Simulation summary

Within transition-state theory on r²SCAN+rVV10, the reaction O-H* + HfCp2Cl2 → O-Hf(C5H5)2Cl* + HCl (HfCp2Cl2 = dichlorobis(cyclopentadienyl)hafnium) on β-phase Si₃N₄(0001) covered by 6.0 OH and 6.0 NH per nm² (in-plane cell area 1.50 nm², pressure of the gas 10 Pa) (remark: this method missed its lab check on sticking probabilities; the saddle may be that of another motion; the slab has a lower form) is found to have a log10 of the net rate per site in s⁻¹ at 150 °C, ignoring competing reactions of -2.0, a log10 of the net rate per site in s⁻¹ at 250 °C, ignoring competing reactions of -1.8, a log10 of the net rate per site in s⁻¹ at 350 °C, ignoring competing reactions of -1.7 and a log10 of the net rate per site in s⁻¹ at 450 °C, ignoring competing reactions of -1.6.
gaseous Zr(OEt)2 (name: diethoxozirconium) was studied in B2GP-PLYP-D3(BJ)//ωB97X-D3(BJ) (remark: not checked against measurements; a ground state's spin is unsure), where its first vertical ionization energy equals 5.76 eV, its adiabatic ionization potential equals 5.54 eV and its adiabatic EA equals 0.64 eV.
Al substituting for Ti at the coincidence interface of C54 TiSi2(001) with Si-terminated 3C-SiC(111) (substituting for Ti 1.1 Å from the interface plane, one solute atom per 0.59 nm², matched at 3:7 surface cells, rotated by 10.7°, SiC strained by 1.6% and 1%, with a the shortest axis and c the longest) was studied in r2SCAN meta-GGA (remark: not checked against measurements; an idealized interface, with no sites tried inside the SiC), where its segregation energy relative to a substitutional site in bulk TiSi₂ (negative = favorable segregation) equals -1.17 eV.
A Si atom (in Cl2HSi; bonded to H and 2 Cl, and to Ge of the surface) of reacted SiHCl3 (split into Cl2HSi (on Ge) and Cl (on Ge)) on clean Ge(100)-p(2×2) with buckled dimers (coverage 0.78 × 10¹⁴ cm⁻²) was studied in r²SCAN ΔSCF on r²SCAN+rVV10 geometries (remark: not checked against measurements; other products may be lower), where its ΔEb(Si 2p3/2) relative to the Si site with bonds to H and 3 Cl in an isolated SiHCl₃ molecule equals -3.06 eV, its initial-state part of the Si 2p3/2 shift (relative to Si bonded to H and 3 Cl in gaseous SiHCl3) equals -0.76 eV and its final-state (screening) part of the Si 2p3/2 shift (relative to Si bonded to H and 3 Cl in gaseous SiHCl3) equals -2.30 eV.
Within ωB97M-V/SMD//B3LYP-D4 with 12 explicit outer waters, the aqueous species NbOF₄(OH)²⁻ (S = 0 state in an octahedral environment) is found to have a total charge on the outer waters from IAO population analysis of -0.41 e.
Within optB88-vdW//r²SCAN+rVV10, the reaction O-H* + Ru(EtCp)(dmpd) → O-Ru(EtCp)* + Hdmpd (Ru(EtCp)(dmpd) = (2,4-dimethylpentadienyl)(ethylcyclopentadienyl)ruthenium) at a full inhibitor layer of acetic acid (bound by AcOH + OH* → C2H3O2* + H2O; 3.4 per nm²) on a-SiO₂ with a surface OH coverage of 4.1 per nm² (1.45 nm² supercell) (remark: not checked against measurements; from a constrained structure, not a true saddle; one patch of a glass that a learned potential made; the slab has a lower form) is found to have a ΔETS (vs. separated reactants) of 0.67 eV and a ΔE‡ shift of the TS level by the inhibitor (inhibited − uninhibited, best site on each) of 1.50 eV.
Within r2SCAN meta-GGA, an O atom (bonded to 2 Ga and 1 Zn; 2.99 Å from the defect) at an O vacancy (charge 0; the missing O was bonded to 1 In, 2 Ga and 1 Zn; nearest metals Ga at 1.6 Å, In at 2.1 Å, Ga at 2.2 Å, Zn at 2.5 Å and Ga at 2.9 Å) in a-InGaZnO₄ at a low density of 4.75 g/cm³ (remark: not checked against measurements; a learned potential made the glass; with the core hole its sign may differ) is found to have an initial-state O 1s core-level binding energy shift relative to the O average in the defect-free film of -0.04 eV and an initial-state oxygen 1s core-electron binding energy minus that of the same atom without the defect of -0.35 eV.
platinum cobaltate (CoPtO₂) (R3̄m) (geometry optimized at the r²SCAN level) was studied in HSE06 hybrid DFT, where its ⟨vF⟩ equals 14.1 ×10⁵ m/s.
the gas-phase dissociative ionization e⁻ + MgH(OMe) → Mg(OMe) + H⁺ + 2 e⁻ was studied in CCSD(T)//ωB97X-D3(BJ) (remark: not checked against measurements), where its thermochemical onset at 0 K equals 16.57 eV.
Within LC-ωPBE-D3(BJ)/SMD//B3LYP-D4, the oxidative attack of HO₂⁻ on the Si–Si bond of the SiF₃–SiH₃ cluster model of Si in water (explicit solvation by 3 extra H2O, etchant conc. 1 M, nonconcerted oxidation, alternate mechanism to the lowest found) (remark: this method missed its lab check) is found to have an activation free energy at 25 °C (largest rise from the reactants or any earlier minimum) of 70.8 kJ mol⁻¹.
substitutional P at a Si dangling-bond site back-bonded to three N atoms near the SiO₂/Si₃N₄ interface (a-Si₃N₄ side of interface 1, d = 6.8 Å) was studied in HISS (remark: one site in one model; the same calculation in HSE06 missed its lab check), where its +2/0 trap level above the valence band edge of amorphous Si₃N₄ equals 2.11 eV and its 0/-2 trap level above the valence band edge of amorphous Si₃N₄ equals 3.93 eV.
Within rev-vdW-DF2//r²SCAN+rVV10, the reaction [C5H6O2]H* + Hf(NEtMe)4 → [C5H6O2]Hf(NEtMe)3* + HNEtMe (Hf(NEtMe)4 = tetrakis(ethylmethylamido)hafnium) at a full inhibitor layer of acetylacetone (enol) (bound by Hacac → C5H7O2* + ½ H2; 2.5 per nm²) on bare Ru(0001) (1.57 nm² cell) (remark: not checked against measurements; the top may be a constrained point on the way into the layer) is found to have a ΔETS (vs. separated reactants) of -0.32 eV and an activation barrier from the adsorbed state of 0.67 eV.